DFT results

wurtzite GaN (#186), Li-for-Ga substitution paired with a Si-for-Ga substitution (Li(Ga)–Si(Ga)), charge 0, Cs symmetry, local vibrational mode: the 8th highest of 11, mostly of atoms other than the defect's Si and Li, in a phonon gap
functional: r²SCAN
remark: its lab check passed, but had no case like this
change in harmonic vibrational frequency upon ¹⁵N labeling of one ¹⁴N located 2.29 Å from the Li of the defect: -9.3 cm⁻¹

hexagonal La2O3 (#164), N-for-O substitution paired with a N-for-O substitution (N(O)–N(O)), charge +4, at a 4-fold site of O, Ci but nearly C2h symmetry, local vibrational mode: the only one, mainly a stretch of N-N
functional: r²SCAN
remark: its lab check passed, but had no case like this
¹⁴N → ¹⁵N isotope shift of the harmonic frequency with both defect N atoms substituted: -76.1 cm⁻¹